Computed values

trigonal Ni2Ga3 (P-3m1) | the RPA on formation and cohesion (on r²SCAN's orbitals) | random-phase-approximation (RPA) formation energy -0.36 eV atom⁻¹ | RPA atomization energy per atom 3.70 eV atom⁻¹
monoclinic Hf2OsSi2 (C2/m) | r²SCAN | magnetic moment 0.00 Bohr magnetons per atom
W3MoS8 (P-6m2) | DD-r²SCANH with spin-orbit coupling | offset of the lowest direct gap above the band gap computed with DD-r²SCANH 0.40 eV
Ir | GGA-PBEsol | theoretical band gap 0.00 eV; vs lab value: band gap = 0 eV (fcc, a metal, no gap)
orthorhombic Tl2Sr2TiNb2O10 (Fmm2) | r²SCAN | magnetic moment 0.00 Bohr magnetons per atom
rock-salt RbF (Fm-3m) | r²SCAN+rVV10 | magnetic moment 0.00 Bohr magnetons per atom
triclinic Cd3Zn4Al4Se12 (P1), neutral Cd monovacancy (V_Cd) | r²SCAN | total magnetic moment change ΔM upon vacancy formation 0.00 μB
AcCo2Si2 (P21/c), (110) surface | RPBE | ΔE_O (RPBE) -1.34 eV
RbKBa3Hf2O5ClF5 (P4/nmm), (001) surface | r²SCAN+rVV10 | specific surface energy 0.18 J/m^2
tetragonal Sr4LaAsSe4 (P42/m), (0 0 1)-oriented surface | r²SCAN+rVV10 | specific surface energy 0.56 J/m^2
MgZn2-type ThTc2 | r²SCAN | bulk modulus K 171 GPa
monoclinic Na2H4TeO6 (C2/m) | r²SCAN+rVV10 | modulus of rigidity 25 GPa | tensile modulus 64 GPa
rhombohedral Rb2Sr3Si4Te4O24 (R-3) | r²SCAN+rVV10 | theoretical minimum direct energy gap 4.32 eV
orthorhombic Cu3TaSe2S2 (Cmm2) | HSE06 | theoretical minimum direct energy gap 3.24 eV | ρ 5.43 g/cm³ | formation energy ΔE_cp relative to the most competing phases -1 meV per atom
InAlP2 (I-42d), (211) surface | r²SCAN+rVV10 | specific surface energy 1.20 J/m^2
WAlSi (Fdd2), (010) surface | r²SCAN | work function Φ 4.41 eV